First-principles data

K2NiF4-type Rb₂NiF₄ by r²SCAN → highest spin magnetic moment among all atomic sites 1.726 μB
La₃In₂Ge [#164], (10-10) surface plane, 4.7 Å film by r²SCAN → surface energy per unit area 0.9 J/m^2
SrMg₂F₆ [#162], (11-20) surface plane, 10.5 Å film by HSE → electron affinity χ 1.7 eV
Sr₃Mg₂Au₃Sn [#38], (010) surface plane, 20.2 Å film by r²SCAN → E_vac − EF 2.8 eV
Fe3Al2Si3 [P-1], Sb substituting for Si (6-fold site), 1 in 12 by r²SCAN (remark: doubtful) → a 4.609 Å, unit cell dimension b 6.326 Å, cell length c 7.473 Å, avg. dopant–NN distance (6 neighbors) 2.532 Å, atomic volume change ΔΩ/Ω0 3.190 %
Cd₃Zn₄SSe₆ [#8] by HSE → ΔHf -0.8 eV/atom
Hf₂V₃Fe [#194], (10-10) surface plane, 8.9 Å film by HSE → electronic density of states near the Fermi level (within about 0.2 eV) 0.697 states/eV per atom
TiVFeCo [#216], (110) surface plane, 6.1 Å film by BEEF-vdW → magnetization M 0.1 μB/atom
SrCu, (11-20) slab, about 8 Å thick, with Ag for the outermost Cu by optB88-vdW → E_vac − EF 3.2 eV
Nb₃W₂Mo₂ [#166] by optPBE-vdW → electronic density of states near the Fermi level (within about 0.2 eV) 0.540 states/eV per atom
SrNiAl₂ [#166], substitutional Ga impurity at the Al site (Ga_Al), 1 in 16 by HSE → electronic density of states near the Fermi level (within about 0.4 eV) 0.557 states/eV per atom
Ta3GeSi5 [C2], (001) surface, 6.6 Å film by r²SCAN → surface energy per unit area 2.5 J/m^2